Task: estimate the r2SCAN result for orthorhombic LiNb₈O₁₄ (#55).
Answer: mean Bader charge (Li) 0.96 e, mean Bader charge (Nb) 2.08 e and mean Bader charge (O) -1.25 e

Q: What does r2SCAN+rVV10 give for C6H16Br4CuN2 (P-1)?
A: The mean Bader charge (N) is -1.10 e, the mean Bader charge (H) is 0.17 e, the mean Bader charge (Cu) is 0.77 e, the mean Bader charge (C) is 0.17 e and the mean Bader charge (Br) is -0.58 e.

Task: estimate the r2SCAN result for tetragonal Ti₅MnRu₄ (#123).
Answer: mean Bader charge (Ti) 1.38 e, mean Bader charge (Mn) -1.03 e and mean Bader charge (Ru) -1.47 e

Task: estimate the r2SCAN+rVV10 result for hexagonal Ba₃V₂Se₃S₄ (#173).
Answer: mean Bader charge (Ba) 1.49 e, mean Bader charge (V) 1.50 e, mean Bader charge (Se) -0.92 e and mean Bader charge (S) -1.18 e

Task: estimate the r2SCAN result for TiAl3-type Pd3In (I4/mmm).
Answer: mean Bader charge (Pd) -0.27 e and mean Bader charge (In) 0.82 e

Q: What does r2SCAN give for Y2PdCu3 (Fmmm)?
A: The mean Bader charge (Y) is 1.72 e, the mean Bader charge (Pd) is -1.30 e and the mean Bader charge (Cu) is -0.71 e.

Q: What does r2SCAN give for orthorhombic antimony pentoxide (#63)?
A: The mean Bader charge (Sb) is 3.06 e and the mean Bader charge (O) is -1.22 e.

Q: What does r2SCAN give for orthorhombic Ti₅Rh₆Al (#71)?
A: The mean Bader charge (Ti) is 1.43 e, the mean Bader charge (Rh) is -1.51 e and the mean Bader charge (Al) is 1.91 e.

Q: What does r2SCAN give for hexagonal V₄GaGeN₂ (#187)?
A: The mean Bader charge (V) is 1.25 e, the mean Bader charge (Ga) is -0.70 e, the mean Bader charge (Ge) is -0.81 e and the mean Bader charge (N) is -1.75 e.

Task: estimate the r2SCAN result for Pd6Cu2Sn (C2/m).
Answer: mean Bader charge (Pd) -0.22 e, mean Bader charge (Cu) 0.24 e and mean Bader charge (Sn) 0.84 e

Q: What does r2SCAN+rVV10 give for LaY2Se3 (Immm)?
A: The mean Bader charge (La) is 1.45 e, the mean Bader charge (Y) is 1.71 e and the mean Bader charge (Se) is -1.63 e.

Q: What does r2SCAN give for Zr6In5Ga (Immm)?
A: The mean Bader charge (Zr) is 0.90 e, the mean Bader charge (In) is -0.87 e and the mean Bader charge (Ga) is -1.06 e.